1. In₂B₂AsSb₃ (Pmm2, #25): r²SCAN+D3(BJ)-ATM theoretical band-gap energy 0.00 eV